Relaxed structures from a DFT study of the etch step (*O)SiF2(CH3) + HF(g) + NH3(g) → *OH + NH3(g) + SiF3(CH3)(g) (HF breaking the last Si-O back bond, with NH3 as the proton's relay) on α-cristobalite SiO2(101) with 4.9 single silanols per nm²

They can include metastable forms, forms that only their symmetry keeps from distorting, and reference structures, such as a clean host or a free molecule. Many lattices were held, and may come from another functional. Learned potentials proposed many of the starting structures, and made any amorphous part.

A slab (16 H, 64 O and 32 Si atoms), relaxed in r2SCAN+rVV10 with the first 40 atoms held:
112
Lattice="12.8567 0 0 -2.0524 12.6918 0 0 0 27.5" pbc="T T F"
H 7.08 2.814 6
H 3.353 5.987 6
H -0.375 9.16 6
H 8.755 12.333 6
H 1.73 0.184 6.474
H 10.859 3.357 6.474
H 7.132 6.53 6.474
H 3.405 9.703 6.474
O 5.86 1.102 7.332
O 2.133 4.275 7.332
O 11.262 7.448 7.332
O 7.535 10.621 7.332
Si 6.589 2.542 7.355
Si 2.862 5.715 7.355
Si -0.866 8.888 7.355
Si 8.264 12.061 7.355
Si 2.254 0.295 7.843
O 9.267 0.518 7.773
Si 11.383 3.467 7.843
O 5.539 3.691 7.773
Si 7.656 6.64 7.843
O 1.812 6.864 7.773
Si 3.929 9.813 7.843
O 10.941 10.037 7.773
O 0 2.816 7.898
O 9.129 5.989 7.898
O 5.402 9.162 7.898
O 1.675 12.335 7.898
Si 5.232 0.017 8.345
O 2.383 1.84 8.29
Si 1.505 3.19 8.345
O 11.512 5.013 8.29
Si 10.634 6.363 8.345
O 7.785 8.186 8.29
Si 6.907 9.536 8.345
O 4.058 11.358 8.29
O 7.806 2.577 8.414
O 4.078 5.75 8.414
O 0.351 8.923 8.414
O 9.481 12.096 8.414
Si 9.107 1.72 8.853
O 10.409 2.676 8.864
Si 5.379 4.893 8.855
O 6.681 5.848 8.865
Si 1.65 8.067 8.855
O 2.955 9.02 8.867
Si 10.775 11.238 8.85
O -0.773 12.187 8.868
O 5.258 0.626 9.84
O 1.534 3.828 9.825
O 10.669 7.007 9.821
O 6.928 10.177 9.823
O 10.53 10.662 10.339
O 8.925 1.151 10.353
O 5.185 4.329 10.358
O 1.452 7.514 10.364
O 0.109 2.127 11.23
O 9.201 5.328 11.209
O 5.464 8.511 11.228
Si 4.607 0.391 11.295
Si 0.868 3.558 11.265
Si 9.987 6.745 11.254
Si 6.256 9.927 11.263
O 1.728 11.686 11.286
O 3.601 1.616 11.611
O -0.168 4.752 11.6
O 8.962 7.945 11.587
O 5.242 11.135 11.604
Si 9.399 1.364 11.889
Si 5.659 4.538 11.895
Si 1.913 7.694 11.907
Si 11.031 10.838 11.867
O -0.354 10.193 12.02
O 10.873 0.754 12.135
O 7.134 3.932 12.134
O 3.394 7.101 12.137
O 9.516 2.931 12.27
O 5.77 6.104 12.283
O -1.679 12.395 12.274
O 5.76 0.395 12.426
Si 12.425 1.101 12.374
O 2.026 3.591 12.395
Si 8.682 4.308 12.365
O 11.142 6.751 12.387
Si 4.94 7.485 12.376
O 2.005 9.25 12.35
O 7.417 9.93 12.389
Si 1.16 10.626 12.369
Si -0.4 5.877 12.744
Si 8.728 9.055 12.746
O 8.343 0.589 12.829
Si 3.354 2.737 12.755
O 4.612 3.75 12.845
O 0.872 6.873 12.838
O 10.003 10.05 12.838
Si 5.05 12.243 12.779
O -0.191 1.799 13.83
O 8.91 5.026 13.814
O 5.146 8.197 13.83
O 1.295 11.375 13.814
H 0.718 1.758 14.163
O 3.008 2.012 14.172
H 9.81 4.966 14.167
O -0.754 5.153 14.161
H 6.051 8.181 14.177
O 8.383 8.312 14.152
H 4.904 10.558 14.23
O 4.883 11.522 14.217
H 3.42 1.154 14.332
H -0.405 4.265 14.304
H 8.688 7.401 14.256
H 1.457 10.833 14.589

A slab (16 H, 64 O and 32 Si atoms), relaxed in r2SCAN+rVV10 with the first 40 atoms held:
112
Lattice="12.8567 0 0 -2.0524 12.6918 0 0 0 27.5" pbc="T T F"
H 7.08 2.814 6
H 3.353 5.987 6
H -0.375 9.16 6
H 8.755 12.333 6
H 1.73 0.184 6.474
H 10.859 3.357 6.474
H 7.132 6.53 6.474
H 3.405 9.703 6.474
O 5.86 1.102 7.332
O 2.133 4.275 7.332
O 11.262 7.448 7.332
O 7.535 10.621 7.332
Si 6.589 2.542 7.355
Si 2.862 5.715 7.355
Si -0.866 8.888 7.355
Si 8.264 12.061 7.355
Si 2.254 0.295 7.843
O 9.267 0.518 7.773
Si 11.383 3.467 7.843
O 5.539 3.691 7.773
Si 7.656 6.64 7.843
O 1.812 6.864 7.773
Si 3.929 9.813 7.843
O 10.941 10.037 7.773
O 0 2.816 7.898
O 9.129 5.989 7.898
O 5.402 9.162 7.898
O 1.675 12.335 7.898
Si 5.232 0.017 8.345
O 2.383 1.84 8.29
Si 1.505 3.19 8.345
O 11.512 5.013 8.29
Si 10.634 6.363 8.345
O 7.785 8.186 8.29
Si 6.907 9.536 8.345
O 4.058 11.358 8.29
O 7.806 2.577 8.414
O 4.078 5.75 8.414
O 0.351 8.923 8.414
O 9.481 12.096 8.414
Si 10.781 11.239 8.849
Si 9.107 1.72 8.851
O 10.408 2.675 8.865
Si 5.377 4.893 8.856
O 6.68 5.848 8.866
Si 1.647 8.066 8.851
O 2.955 9.016 8.868
O -0.772 12.194 8.866
O 5.27 0.64 9.835
O 1.543 3.84 9.819
O 10.64 7.005 9.826
O 6.938 10.15 9.837
O 8.925 1.138 10.349
O 1.405 7.506 10.346
O 10.587 10.667 10.345
O 5.176 4.325 10.357
O 0.098 2.151 11.206
O 1.788 11.622 11.229
Si 4.609 0.357 11.275
Si 0.877 3.571 11.258
O 9.207 5.347 11.266
Si 9.994 6.764 11.284
O 5.479 8.495 11.282
Si 6.29 9.898 11.289
O 3.582 1.551 11.627
O -0.148 4.765 11.605
O 8.984 7.971 11.645
O 5.272 11.115 11.612
Si 9.427 1.362 11.873
Si 5.661 4.501 11.895
Si 1.926 7.657 11.87
Si 11.088 10.876 11.871
O 3.397 7.015 11.999
O 10.895 0.742 12.117
O 7.139 3.889 12.098
O -0.305 10.23 12.084
O 9.532 2.924 12.249
O -1.621 12.441 12.247
O 5.761 6.057 12.323
O 2.072 9.213 12.309
O 5.761 0.349 12.416
Si 12.444 1.12 12.355
O 2.041 3.57 12.381
Si 8.675 4.29 12.381
O 11.178 6.769 12.384
Si 4.914 7.428 12.372
O 7.438 9.917 12.424
Si 1.235 10.595 12.363
Si 5.078 12.25 12.747
O 8.381 0.574 12.833
Si 3.35 2.695 12.753
O 4.628 3.681 12.836
Si -0.381 5.885 12.755
O 0.903 6.869 12.843
Si 8.794 9.1 12.8
O 10.035 10.132 12.836
O -0.197 1.821 13.813
O 1.411 11.308 13.823
O 8.821 4.932 13.864
O 5.081 8.034 13.869
H 4.861 8.96 14.018
H 0.707 1.785 14.16
O 2.984 1.987 14.176
H 9.719 5.075 14.194
O -0.73 5.161 14.169
O 4.849 11.507 14.19
H 3.318 1.093 14.317
H -0.431 4.252 14.289
O 8.689 8.462 14.279
H 2.257 11.173 14.264
H 8.085 7.724 14.408
H 5.554 11.587 14.838

A slab (1 C, 3 F, 22 H, 1 N, 64 O and 33 Si atoms), relaxed in r2SCAN+rVV10 with the first 40 atoms held:
124
Lattice="12.8567 0 0 -2.0524 12.6918 0 0 0 27.5" pbc="T T F"
H 7.08 2.814 6
H 3.353 5.987 6
H -0.375 9.16 6
H 8.755 12.333 6
H 1.73 0.184 6.474
H 10.859 3.357 6.474
H 7.132 6.53 6.474
H 3.405 9.703 6.474
O 5.86 1.102 7.332
O 2.133 4.275 7.332
O 11.262 7.448 7.332
O 7.535 10.621 7.332
Si 6.589 2.542 7.355
Si 2.862 5.715 7.355
Si -0.866 8.888 7.355
Si 8.264 12.061 7.355
Si 2.254 0.295 7.843
O 9.267 0.518 7.773
Si 11.383 3.467 7.843
O 5.539 3.691 7.773
Si 7.656 6.64 7.843
O 1.812 6.864 7.773
Si 3.929 9.813 7.843
O 10.941 10.037 7.773
O 0 2.816 7.898
O 9.129 5.989 7.898
O 5.402 9.162 7.898
O 1.675 12.335 7.898
Si 5.232 0.017 8.345
O 2.383 1.84 8.29
Si 1.505 3.19 8.345
O 11.512 5.013 8.29
Si 10.634 6.363 8.345
O 7.785 8.186 8.29
Si 6.907 9.536 8.345
O 4.058 11.358 8.29
O 7.806 2.577 8.414
O 4.078 5.75 8.414
O 0.351 8.923 8.414
O 9.481 12.096 8.414
Si 9.105 1.722 8.847
Si 10.777 11.237 8.848
O 10.411 2.671 8.868
Si 5.378 4.894 8.854
O 6.683 5.846 8.864
Si 1.649 8.066 8.855
O 2.955 9.02 8.866
O -0.773 12.19 8.868
O 5.276 0.656 9.822
O 1.532 3.794 9.847
O 10.702 6.995 9.82
O 6.922 10.16 9.836
O 10.538 10.663 10.338
O 8.904 1.155 10.351
O 5.18 4.334 10.355
O 1.434 7.507 10.352
Si 4.623 0.402 11.267
O 0.099 2.152 11.316
Si 0.899 3.564 11.314
O 9.244 5.347 11.254
Si 10.056 6.751 11.27
Si 6.326 9.911 11.313
O 1.799 11.674 11.26
O 5.57 8.49 11.352
O 3.601 1.601 11.602
O 9.054 7.978 11.572
O -0.094 4.781 11.664
O 5.301 11.118 11.662
Si 11.097 10.836 11.844
Si 9.434 1.36 11.863
Si 5.705 4.525 11.878
Si 1.981 7.681 11.87
O 7.18 3.886 12.042
O 3.45 7.035 11.986
O -0.287 10.193 11.951
O 10.881 0.672 12.073
O 9.555 2.911 12.282
O 5.819 6.07 12.321
O 2.097 9.244 12.286
Si 1.229 10.598 12.338
O -1.623 12.398 12.254
O 5.803 0.439 12.378
Si 12.418 1.066 12.388
O 2.058 3.517 12.448
Si 8.711 4.291 12.365
O 11.214 6.757 12.392
Si 4.951 7.441 12.438
O 7.528 9.965 12.4
Si 3.42 2.712 12.773
O 4.686 3.709 12.838
Si -0.315 5.923 12.805
Si 8.827 9.049 12.76
Si 5.065 12.279 12.752
O 8.417 0.559 12.851
O 0.963 6.906 12.854
O 10.088 10.078 12.86
O 1.367 11.214 13.839
O 12.467 1.621 13.911
O 8.964 4.894 13.854
O 4.914 8.044 13.918
H 8.713 5.811 14.035
H 1.035 12.105 13.998
O 8.611 8.245 14.14
O 3.189 1.956 14.198
H 0.404 2.062 14.231
O 4.876 11.627 14.212
H 7.513 12.092 14.231
O -0.509 5.27 14.271
H 5.612 8.568 14.373
H 11.454 4.975 14.48
H 3.959 1.732 14.734
H 7.875 8.591 14.716
H 8.836 11.428 14.972
N 7.833 11.578 15.055
H 7.269 10.578 15.154
F 6.681 9.421 15.31
H 2.691 9.83 15.608
F 5.208 0.233 15.654
Si 4.205 11.715 15.674
H 7.638 12.146 15.877
H 4.248 9.401 16.341
C 3.474 10.171 16.287
F 5.366 12.233 16.642
H 3.045 10.311 17.282

A slab (1 C, 2 F, 18 H, 64 O and 33 Si atoms), relaxed in r2SCAN+rVV10 with the first 40 atoms held:
118
Lattice="12.8567 0 0 -2.0524 12.6918 0 0 0 27.5" pbc="T T F"
H 7.08 2.814 6
H 3.353 5.987 6
H -0.375 9.16 6
H 8.755 12.333 6
H 1.73 0.184 6.474
H 10.859 3.357 6.474
H 7.132 6.53 6.474
H 3.405 9.703 6.474
O 5.86 1.102 7.332
O 2.133 4.275 7.332
O 11.262 7.448 7.332
O 7.535 10.621 7.332
Si 6.589 2.542 7.355
Si 2.862 5.715 7.355
Si -0.866 8.888 7.355
Si 8.264 12.061 7.355
Si 2.254 0.295 7.843
O 9.267 0.518 7.773
Si 11.383 3.467 7.843
O 5.539 3.691 7.773
Si 7.656 6.64 7.843
O 1.812 6.864 7.773
Si 3.929 9.813 7.843
O 10.941 10.037 7.773
O 0 2.816 7.898
O 9.129 5.989 7.898
O 5.402 9.162 7.898
O 1.675 12.335 7.898
Si 5.232 0.017 8.345
O 2.383 1.84 8.29
Si 1.505 3.19 8.345
O 11.512 5.013 8.29
Si 10.634 6.363 8.345
O 7.785 8.186 8.29
Si 6.907 9.536 8.345
O 4.058 11.358 8.29
O 7.806 2.577 8.414
O 4.078 5.75 8.414
O 0.351 8.923 8.414
O 9.481 12.096 8.414
Si 5.376 4.892 8.848
Si 10.776 11.239 8.844
Si 9.106 1.72 8.85
O 10.409 2.676 8.866
O 6.681 5.845 8.867
Si 1.651 8.066 8.854
O 2.955 9.021 8.867
O -0.772 12.187 8.869
O 5.284 0.648 9.827
O 1.53 3.811 9.838
O 10.685 6.993 9.827
O 6.92 10.155 9.843
O 8.92 1.142 10.346
O 5.159 4.306 10.336
O 10.525 10.663 10.331
O 1.461 7.499 10.354
O 9.254 5.302 11.238
O 1.822 11.643 11.245
Si 4.649 0.372 11.278
O 0.152 2.105 11.273
Si 0.91 3.537 11.304
Si 10.051 6.71 11.277
O 5.548 8.453 11.292
Si 6.314 9.877 11.313
O 3.617 1.56 11.63
O 9.019 7.904 11.626
O -0.112 4.727 11.685
O 5.303 11.068 11.722
Si 5.714 4.467 11.847
Si -1.742 10.82 11.825
Si 9.457 1.324 11.863
Si 1.983 7.668 11.88
O -0.275 10.158 11.892
O 10.92 0.666 12.038
O 7.187 3.822 11.975
O 3.451 7.021 12.051
O 9.587 2.883 12.273
Si 8.709 4.233 12.333
O 5.847 6.022 12.269
O 2.103 9.225 12.308
Si 1.227 10.578 12.317
O -1.593 12.369 12.265
O 5.818 0.391 12.394
Si 12.451 1.047 12.371
O 2.086 3.522 12.418
O 11.21 6.715 12.399
Si 4.983 7.389 12.384
O 7.5 9.864 12.418
O 8.421 0.557 12.832
Si 3.423 2.693 12.775
O 4.705 3.676 12.833
Si -0.311 5.885 12.809
O 0.954 6.886 12.843
Si 8.845 9.043 12.759
O 10.122 10.028 12.834
Si 5.098 12.258 12.798
O 8.897 4.838 13.832
O 1.309 11.196 13.818
O 12.538 1.669 13.865
O 5.081 8 13.883
H 8.577 5.73 14.006
H 0.952 12.077 13.974
H 0.545 1.905 14.22
O 3.141 1.983 14.211
H 5.954 8.208 14.234
O 8.607 8.314 14.204
O -0.468 5.28 14.299
O 4.887 11.643 14.273
H 11.63 4.708 14.457
H 3.887 1.648 14.724
H 9.321 8.369 14.845
H 2.684 9.789 15.438
F 5.048 0.243 15.515
Si 4.083 11.763 15.664
C 3.331 10.199 16.214
H 4.109 9.465 16.436
F 5.084 12.316 16.76
H 2.738 10.352 17.119

A slab (1 C, 3 F, 22 H, 1 N, 64 O and 33 Si atoms), relaxed in r2SCAN+rVV10 with the first 40 atoms held:
124
Lattice="12.8567 0 0 -2.0524 12.6918 0 0 0 27.5" pbc="T T F"
H 7.08 2.814 6
H 3.353 5.987 6
H -0.375 9.16 6
H 8.755 12.333 6
H 1.73 0.184 6.474
H 10.859 3.357 6.474
H 7.132 6.53 6.474
H 3.405 9.703 6.474
O 5.86 1.102 7.332
O 2.133 4.275 7.332
O 11.262 7.448 7.332
O 7.535 10.621 7.332
Si 6.589 2.542 7.355
Si 2.862 5.715 7.355
Si -0.866 8.888 7.355
Si 8.264 12.061 7.355
Si 2.254 0.295 7.843
O 9.267 0.518 7.773
Si 11.383 3.467 7.843
O 5.539 3.691 7.773
Si 7.656 6.64 7.843
O 1.812 6.864 7.773
Si 3.929 9.813 7.843
O 10.941 10.037 7.773
O 0 2.816 7.898
O 9.129 5.989 7.898
O 5.402 9.162 7.898
O 1.675 12.335 7.898
Si 5.232 0.017 8.345
O 2.383 1.84 8.29
Si 1.505 3.19 8.345
O 11.512 5.013 8.29
Si 10.634 6.363 8.345
O 7.785 8.186 8.29
Si 6.907 9.536 8.345
O 4.058 11.358 8.29
O 7.806 2.577 8.414
O 4.078 5.75 8.414
O 0.351 8.923 8.414
O 9.481 12.096 8.414
Si 9.108 1.726 8.847
Si 5.372 4.89 8.849
Si 10.774 11.233 8.849
O 10.415 2.671 8.867
O 6.679 5.842 8.866
Si 1.654 8.067 8.855
O 2.952 9.029 8.864
O -0.775 12.187 8.87
O 5.276 0.636 9.835
O 1.509 3.819 9.832
O 10.714 6.998 9.822
O 6.919 10.178 9.826
O 5.121 4.291 10.326
O 10.523 10.632 10.327
O 8.926 1.187 10.364
O 1.501 7.504 10.359
O 9.234 5.311 11.16
Si 4.625 0.406 11.288
O 0.173 2.151 11.345
Si 0.904 3.604 11.311
Si 10.038 6.716 11.257
O 5.487 8.528 11.282
Si 6.3 9.926 11.293
O 1.758 11.7 11.286
O 3.62 1.621 11.617
O 9.006 7.924 11.559
O -0.125 4.783 11.674
O 5.323 11.163 11.663
Si 5.682 4.494 11.831
Si 11.049 10.788 11.847
Si 9.432 1.424 11.878
O 7.156 3.85 11.936
Si 1.967 7.706 11.9
O -0.324 10.164 11.972
O 10.888 0.773 12.132
O 5.821 6.062 12.184
O 3.44 7.1 12.164
O -1.675 12.354 12.231
O 9.535 2.967 12.343
Si 8.65 4.338 12.323
O 2.07 9.277 12.299
Si 1.182 10.618 12.337
O 5.789 0.407 12.417
Si 12.454 1.062 12.388
O 2.108 3.642 12.388
O 11.155 6.706 12.421
Si 4.998 7.438 12.39
O 7.488 9.918 12.385
Si 8.774 9.002 12.745
Si 3.398 2.75 12.762
Si -0.343 5.911 12.841
O 0.903 6.948 12.832
O 10.054 9.999 12.85
Si 5.094 12.306 12.776
O 8.395 0.651 12.866
O 4.69 3.72 12.852
O 8.692 5.135 13.722
O 1.272 11.368 13.79
O -0.248 1.597 13.926
O 5.275 8.026 13.88
H 8.644 7.26 14.127
H 6.209 8.062 14.142
O 8.421 8.207 14.119
H 0.626 1.904 14.209
O 3.04 2.015 14.173
O 4.925 11.653 14.245
H 3.361 1.109 14.272
O -0.417 5.286 14.307
H 9.312 4.8 14.447
H 1.042 10.842 14.561
H 9.394 1.491 14.727
H 11.624 4.901 14.705
H 11.042 1.511 14.985
F 7.159 10.777 15.276
N 10.13 1.804 15.36
H 10.166 2.934 15.412
F 10.304 4.258 15.394
Si 5.691 11.281 15.607
H 4.602 9.174 16.058
H 9.957 1.377 16.264
F 5.948 12.651 16.395
C 4.768 10.091 16.629
H 3.795 10.503 16.91
H 5.311 9.843 17.543

A slab (1 C, 2 F, 18 H, 64 O and 33 Si atoms), relaxed in r2SCAN+rVV10 with the first 40 atoms held:
118
Lattice="12.8567 0 0 -2.0524 12.6918 0 0 0 27.5" pbc="T T F"
H 7.08 2.814 6
H 3.353 5.987 6
H -0.375 9.16 6
H 8.755 12.333 6
H 1.73 0.184 6.474
H 10.859 3.357 6.474
H 7.132 6.53 6.474
H 3.405 9.703 6.474
O 5.86 1.102 7.332
O 2.133 4.275 7.332
O 11.262 7.448 7.332
O 7.535 10.621 7.332
Si 6.589 2.542 7.355
Si 2.862 5.715 7.355
Si -0.866 8.888 7.355
Si 8.264 12.061 7.355
Si 2.254 0.295 7.843
O 9.267 0.518 7.773
Si 11.383 3.467 7.843
O 5.539 3.691 7.773
Si 7.656 6.64 7.843
O 1.812 6.864 7.773
Si 3.929 9.813 7.843
O 10.941 10.037 7.773
O 0 2.816 7.898
O 9.129 5.989 7.898
O 5.402 9.162 7.898
O 1.675 12.335 7.898
Si 5.232 0.017 8.345
O 2.383 1.84 8.29
Si 1.505 3.19 8.345
O 11.512 5.013 8.29
Si 10.634 6.363 8.345
O 7.785 8.186 8.29
Si 6.907 9.536 8.345
O 4.058 11.358 8.29
O 7.806 2.577 8.414
O 4.078 5.75 8.414
O 0.351 8.923 8.414
O 9.481 12.096 8.414
Si 9.109 1.722 8.85
Si 10.776 11.238 8.85
O 10.41 2.677 8.865
Si 5.378 4.892 8.854
O 6.68 5.848 8.866
Si 1.648 8.066 8.854
O 2.954 9.02 8.868
O -0.771 12.187 8.868
O 5.258 0.627 9.839
O 1.544 3.835 9.822
O 10.681 7.011 9.817
O 6.909 10.161 9.837
O 5.186 4.307 10.349
O 10.535 10.666 10.34
O 8.937 1.155 10.352
O 1.434 7.506 10.356
O 0.151 2.112 11.22
O 9.199 5.341 11.191
Si 9.998 6.75 11.249
Si 4.619 0.387 11.296
Si 0.888 3.555 11.263
O 5.473 8.519 11.301
Si 6.278 9.925 11.303
O 1.777 11.663 11.307
O 3.595 1.593 11.623
O -0.165 4.73 11.606
O 8.985 7.958 11.579
O 5.285 11.148 11.668
Si 9.44 1.386 11.875
Si 5.678 4.516 11.88
Si 1.92 7.661 11.893
Si 11.055 10.832 11.862
O -0.331 10.179 11.994
O 10.907 0.761 12.117
O 7.155 3.907 12.107
O 3.395 7.045 12.079
O 9.56 2.953 12.249
Si 8.695 4.314 12.345
O 5.787 6.081 12.254
O 2.022 9.214 12.349
O -1.646 12.388 12.276
O 5.784 0.422 12.415
Si 12.461 1.095 12.367
O 2.049 3.596 12.39
O 11.153 6.737 12.383
Si 4.928 7.444 12.391
O 7.454 9.925 12.413
Si 1.183 10.595 12.366
Si -0.395 5.859 12.747
O 8.389 0.627 12.835
Si 3.367 2.731 12.755
O 4.642 3.722 12.838
O 0.883 6.848 12.836
Si 8.767 9.047 12.764
O 10.037 10.052 12.845
Si 5.084 12.304 12.784
O -0.165 1.798 13.823
O 8.906 5.033 13.796
O 1.307 11.331 13.82
O 5.022 8.057 13.887
H 0.745 1.768 14.155
O 3.014 2.02 14.18
H 9.797 4.966 14.169
O -0.748 5.142 14.166
H 8.696 7.344 14.21
O 8.486 8.286 14.167
O 4.883 11.66 14.24
H 3.426 1.164 14.348
H -0.416 4.246 14.3
H 5.889 8.265 14.26
H 1.253 10.768 14.598
H 3.189 9.384 15.34
F 6.286 9.951 15.597
Si 5.036 10.929 15.657
C 3.523 10.029 16.156
H 2.733 10.737 16.423
F 5.404 12.021 16.742
H 3.714 9.398 17.027

A slab (1 C, 3 F, 22 H, 1 N, 64 O and 33 Si atoms), relaxed in r2SCAN+rVV10 with the first 40 atoms held:
124
Lattice="12.8567 0 0 -2.0524 12.6918 0 0 0 27.5" pbc="T T F"
H 7.08 2.814 6
H 3.353 5.987 6
H -0.375 9.16 6
H 8.755 12.333 6
H 1.73 0.184 6.474
H 10.859 3.357 6.474
H 7.132 6.53 6.474
H 3.405 9.703 6.474
O 5.86 1.102 7.332
O 2.133 4.275 7.332
O 11.262 7.448 7.332
O 7.535 10.621 7.332
Si 6.589 2.542 7.355
Si 2.862 5.715 7.355
Si -0.866 8.888 7.355
Si 8.264 12.061 7.355
Si 2.254 0.295 7.843
O 9.267 0.518 7.773
Si 11.383 3.467 7.843
O 5.539 3.691 7.773
Si 7.656 6.64 7.843
O 1.812 6.864 7.773
Si 3.929 9.813 7.843
O 10.941 10.037 7.773
O 0 2.816 7.898
O 9.129 5.989 7.898
O 5.402 9.162 7.898
O 1.675 12.335 7.898
Si 5.232 0.017 8.345
O 2.383 1.84 8.29
Si 1.505 3.19 8.345
O 11.512 5.013 8.29
Si 10.634 6.363 8.345
O 7.785 8.186 8.29
Si 6.907 9.536 8.345
O 4.058 11.358 8.29
O 7.806 2.577 8.414
O 4.078 5.75 8.414
O 0.351 8.923 8.414
O 9.481 12.096 8.414
Si 9.108 1.726 8.847
Si 5.372 4.89 8.85
Si 10.776 11.233 8.848
O 10.414 2.672 8.867
O 6.679 5.841 8.867
Si 1.653 8.067 8.853
O 2.954 9.025 8.864
O -0.776 12.189 8.869
O 5.285 0.634 9.837
O 1.508 3.823 9.83
O 10.705 6.994 9.826
O 6.93 10.169 9.831
O 5.118 4.295 10.329
O 10.53 10.629 10.326
O 8.931 1.186 10.365
O 1.48 7.502 10.353
O 9.239 5.294 11.166
O 1.756 11.675 11.243
Si 4.626 0.379 11.284
O 0.162 2.146 11.323
Si 0.902 3.595 11.307
Si 10.039 6.701 11.263
O 5.513 8.5 11.275
Si 6.311 9.906 11.295
O 3.622 1.592 11.626
O 9.001 7.902 11.578
O -0.126 4.772 11.682
O 5.322 11.133 11.666
Si 5.677 4.478 11.837
Si 11.069 10.789 11.842
Si 9.428 1.411 11.883
O 7.152 3.837 11.933
Si 1.965 7.697 11.887
O -0.306 10.172 11.97
O 10.888 0.768 12.143
O 3.437 7.073 12.11
O 5.819 6.042 12.211
O -1.667 12.356 12.224
Si 8.644 4.323 12.325
O 2.092 9.263 12.289
Si 1.205 10.609 12.334
O 5.785 0.364 12.423
Si 12.459 1.06 12.377
O 9.528 2.952 12.358
O 2.106 3.618 12.383
O 11.158 6.696 12.425
Si 4.986 7.418 12.373
O 7.493 9.91 12.399
Si 8.79 9.001 12.744
Si 3.394 2.725 12.764
Si -0.336 5.906 12.843
O 0.91 6.94 12.829
O 10.066 10 12.839
Si 5.098 12.274 12.781
O 8.39 0.628 12.86
O 4.687 3.694 12.852
O 8.679 5.125 13.725
O 1.308 11.339 13.788
O -0.228 1.605 13.911
O 5.21 8.027 13.865
O 8.451 8.247 14.147
H 0.659 1.872 14.197
O 3.02 2 14.175
H 8.675 7.303 14.182
H 6.129 8.021 14.168
O 4.992 11.616 14.247
H 3.336 1.096 14.294
O -0.409 5.289 14.313
H 9.289 4.786 14.447
H 1.746 10.835 14.486
H 11.637 4.896 14.705
H 9.433 1.439 14.777
H 11.093 1.535 14.944
N 10.188 1.798 15.361
H 10.192 2.959 15.4
F 10.298 4.231 15.408
F 3.23 10.128 15.437
H 6.743 9.699 15.637
Si 4.609 10.909 15.631
H 10.106 1.4 16.29
C 5.915 9.838 16.336
H 5.512 8.852 16.579
F 4.249 12.071 16.654
H 6.313 10.277 17.254

A slab (1 C, 2 F, 18 H, 64 O and 33 Si atoms), relaxed in r2SCAN+rVV10 with the first 40 atoms held:
118
Lattice="12.8567 0 0 -2.0524 12.6918 0 0 0 27.5" pbc="T T F"
H 7.08 2.814 6
H 3.353 5.987 6
H -0.375 9.16 6
H 8.755 12.333 6
H 1.73 0.184 6.474
H 10.859 3.357 6.474
H 7.132 6.53 6.474
H 3.405 9.703 6.474
O 5.86 1.102 7.332
O 2.133 4.275 7.332
O 11.262 7.448 7.332
O 7.535 10.621 7.332
Si 6.589 2.542 7.355
Si 2.862 5.715 7.355
Si -0.866 8.888 7.355
Si 8.264 12.061 7.355
Si 2.254 0.295 7.843
O 9.267 0.518 7.773
Si 11.383 3.467 7.843
O 5.539 3.691 7.773
Si 7.656 6.64 7.843
O 1.812 6.864 7.773
Si 3.929 9.813 7.843
O 10.941 10.037 7.773
O 0 2.816 7.898
O 9.129 5.989 7.898
O 5.402 9.162 7.898
O 1.675 12.335 7.898
Si 5.232 0.017 8.345
O 2.383 1.84 8.29
Si 1.505 3.19 8.345
O 11.512 5.013 8.29
Si 10.634 6.363 8.345
O 7.785 8.186 8.29
Si 6.907 9.536 8.345
O 4.058 11.358 8.29
O 7.806 2.577 8.414
O 4.078 5.75 8.414
O 0.351 8.923 8.414
O 9.481 12.096 8.414
Si 9.108 1.722 8.849
O 10.409 2.678 8.865
Si 5.378 4.89 8.853
O 6.679 5.848 8.866
Si 1.651 8.067 8.858
O 2.955 9.021 8.866
Si 10.776 11.238 8.851
O -0.773 12.188 8.867
O 5.263 0.633 9.837
O 1.534 3.835 9.822
O 10.666 7.014 9.818
O 6.914 10.168 9.83
O 8.935 1.151 10.35
O 5.185 4.294 10.344
O 10.532 10.667 10.342
O 1.461 7.52 10.37
O 0.11 2.142 11.231
O 9.178 5.357 11.203
Si 4.592 0.386 11.28
Si 0.871 3.573 11.264
Si 9.982 6.763 11.251
O 5.46 8.533 11.287
Si 6.258 9.942 11.284
O 1.74 11.669 11.254
O 3.578 1.601 11.601
O -0.163 4.767 11.602
O 8.968 7.973 11.586
O 5.263 11.171 11.617
Si 9.42 1.392 11.876
Si 5.662 4.513 11.878
Si 1.92 7.701 11.916
Si 11.045 10.85 11.866
O -0.344 10.206 12.016
O 10.882 0.766 12.142
O 7.14 3.911 12.127
O 9.542 2.959 12.24
O 5.771 6.083 12.225
O 3.394 7.093 12.154
O -1.666 12.41 12.265
O 5.742 0.401 12.423
Si 12.438 1.114 12.376
O 2.035 3.602 12.389
Si 8.681 4.321 12.354
O 11.136 6.76 12.385
Si 4.944 7.46 12.398
O 2.019 9.258 12.352
O 7.432 9.963 12.397
Si 1.172 10.633 12.369
Si 3.349 2.726 12.747
Si -0.402 5.892 12.746
Si 8.74 9.081 12.747
O 8.351 0.639 12.825
O 4.622 3.721 12.835
O 0.868 6.888 12.842
O 10.016 10.071 12.845
Si 5.06 12.301 12.756
O -0.179 1.803 13.835
O 8.908 5.027 13.808
O 1.28 11.398 13.802
O 5.171 8.067 13.887
H 6.097 8.187 14.145
H 0.735 1.777 14.158
O 2.993 1.996 14.16
H 9.812 4.978 14.155
O -0.764 5.169 14.161
O 8.389 8.341 14.157
O 4.926 11.577 14.189
H 3.325 1.096 14.278
H -0.416 4.281 14.307
H 8.7 7.433 14.265
H 1.767 10.976 14.523
Si 4.588 11.293 15.727
F 3.1 10.7 15.787
H 5.542 9.126 16.249
H 6.78 10.392 16.305
F 4.491 12.678 16.488
C 5.744 10.154 16.557
H 5.63 10.215 17.642
